formula; space group; theory; remark; result
SrPdAuAs₂; P4/nmm; PET-MAD-S 1.6 (machine-learned potential); without LO-TO splitting; highest optical phonon frequency at Γ 196 cm⁻¹
Fe₂CoNi₂; R3̄m; r2SCAN; -; enthalpy of formation 0.00 eV atom⁻¹